Calculated properties

We ran DD-PBE0 on HSE06 geometries on an interstitial hafnium atom in silicon-I (charge +1, spin 3/2, about Td symmetry, nucleus: Si with 4 Si at 2.36 Å, 8.06 Å from the atom with the most spin, mean of 24 alike) (remark: the isotropic part lacks core polarization) and found that its ²⁹Si Fermi contact term is -2.68 MHz and its axial component b of the ²⁹Si hyperfine tensor (A∥ = a + 2b) is -0.07 MHz.